DFT results

tetragonal LaMnPdSb2 (P4/nmm) by SevenNet-0 (machine-learned potential) -> volume per atom 23.5 Å³/atom
cubic Ru6CoAg (Pm-3) by PBEsol+DMFT -> largest paramagnetic-state d-shell local moment at long times 0.765 Bohr magnetons, max. d-shell μ_inst 1.661 Bohr magnetons, mass enhancement factor 1.606
CuAs2O4 (P42/mbc), +0.75% biaxial strain in the (110) plane by r2SCAN+D3(BJ) (remark: doubtful) -> electron effective mass 2.96 m₀
monoclinic Ba2In2O5 (C2/m) by SCAN (remark: doubtful) -> orientationally averaged effective hole mass (harmonic average) 1.528 m₀
tetragonal TiV5Mo2 (I4/mmm) by HSE06 (remark: doubtful: it includes the strain energy of another functional's geometry) -> E_form -0.01 eV/atom
monoclinic ZrWV2C4 (C2/m) by PBEsol -> lowest optical phonon frequency at Γ (imaginary shown as negative) 76.86 1/cm
monoclinic Ni7AuAl4 (Pm) by HSE06 -> volume per atom 11.9 Å³/atom
hexagonal Mn3Sn (P6_3/mmc), [0001], [1-100] shear strain component = +3.6% by PBEsol+DMFT -> calculated bandgap energy 0.00 eV
rhombohedral Ba2SrIn3Si3H3 (R3) by MACE-MPA-0 (machine-learned potential) -> Voigt–Reuss–Hill shear modulus 28.33 GPa, VRH Young's modulus 70.15 GPa, C11 95.61 GPa, C12 32.06 GPa, C13 25.76 GPa, C33 57.31 GPa
hexagonal LuF3 (P6_3/m), fixed NpF3 cell by PBEsol -> bulk elastic modulus 32 GPa
triclinic PdO2F5 (P1) by rMS-RPBEl -> reflectance R at λ = 589 nm 17.28 %, real part of the complex refractive index at 589 nm 1.936, optical constant k at λ = 589 nm 0.862, real part of the complex refractive index at 193 nm 0.326, optical constant k at λ = 193 nm 1.564
monoclinic Cd2SnSe3S (Cm), Cm configuration, 50% heteroatomic pairs by PET-OMAD-S (machine-learned potential) -> bulk elastic modulus 31 GPa
Ag2InSn (P21/m) by r2SCAN -> electronic density of states near the Fermi level (within about 0.4 eV) 0.325 states/eV per atom
orthorhombic Sn2Te2Se (Cmc2_1) by SG4 -> volume per atom 28.5 Å³/atom
cubic VCd3 (Pm-3m), -1.5% strain applied along the [110] axis by MACE-MPA-0 (machine-learned potential) (remark: not the ground state) -> volume per atom 19.7 Å³/atom
BaNbP2O8 (P-3m1) by PBEsol+DMFT -> largest paramagnetic-state d-shell local moment at long times 0.880 Bohr magnetons, max. d-shell μ_inst 1.487 Bohr magnetons
SrSnSb2O8 (C2/m) by r2SCAN (remark: doubtful) -> orientationally averaged effective hole mass (harmonic average) 2.644 m₀
InScN2 (Pmc21) by PBE0 -> calculated lowest direct bandgap 3.913 eV
monoclinic Cs2RbTl3I6 (C2/m), -2.4% isotropic strain within the (001) plane by HSE06 -> longest Cs–neighbour distance in the first coordination sphere 3.821 Å, out-of-plane strain normal to (001) 2.925 %
monoclinic HfZrV2Se8 (P2/m), under 1 GPa by HSE06+D3(BJ) -> maximum site-projected spin moment 1.405 Bohr magnetons
tetragonal La3GeN2 (I4/mmm) by revTPSS -> electronic density of states near the Fermi level (within about 0.2 eV) 0.656 states/eV per atom
orthorhombic Mg14Si5O24 (Pbam), -1% isotropic strain within the (001) plane by mBJ -> calculated bandgap energy 7.22 eV
HfTiSnS6 (P3m1) by AK13 -> calculated lowest direct bandgap 1.020 eV
rhombohedral LiAgPb2Cl6 (R3) by PBEsol (remark: doubtful) -> orientationally averaged effective hole mass (harmonic average) 5.952 m₀